amorphous phase of InGaZnO4 (270 K/ps quench), In atom (neighbours O at 2.05, 2.07, 2.17, 2.24 and 2.26 Å; nearest metal Ga at 3.11 Å; 2.27 Å from the defect) at an O vacancy (charge +2; the missing O was bonded to 3 In; nearest metals In at 2.3 Å, In at 2.5 Å, In at 2.7 Å, In at 3.2 Å and Ga at 3.5 Å) by r2SCAN (remark: not checked against measurements; a learned potential made the glass; without the cell's charged background, about 0.2 eV higher per unit of positive charge; with the core hole its sign may differ) -> initial-state In 1s binding-energy shift (relative to its element's mean in the defect-free film) 0.07 eV, initial-state In 1s binding-energy shift (relative to the same atom without the defect) 0.55 eV
non-crystalline SiO2 with 4.1 surface OH groups per square nanometer, reaction O-H* + HfCl4 → O-HfCl3* + HCl at a full inhibitor layer of dichlorodimethylsilane (bound by SiMe2Cl2 + H* → SiC2H6Cl* + HCl; 2.8 per nm²), less one molecule per cell,, 1.45 nm² surface unit cell, gas-phase pressure of 10 Pa by transition-state theory on r²SCAN+rVV10 (remark: not checked against measurements; one patch of a glass that a learned potential made; the slab has a lower form; with estimated vibrations) -> Arrhenius activation energy of the reaction from the adsorbed state (250 °C) 0.71 eV, log10 of the prefactor of the reaction from the adsorbed state in s⁻¹ (250 °C) 13.1, log10 of the rate constant of the reaction from the adsorbed state in s⁻¹ (250 °C) 6.3, log10 of the reverse rate constant in s⁻¹ (250 °C) 12.0, log10 of the reaction probability per collision (250 °C) -2.6